Formula & Space group & experiment & Functional & Formation energy [eV per atom] \\
\hline
ZnInAlTe4 & I-4 & - & HSE & -0.56 \\
La2MoO6 & Ccce & - & r²SCAN & -3.18 \\
Ti3NH4 & R-3m & - & r²SCAN & -0.92 \\
Mg(OH)2 & Pmn2_1 & Mg(OH)2 (P-3m1): formation enthalpy -924.66 kJ/mol (298 K) & r²SCAN+D3 & -1.85 \\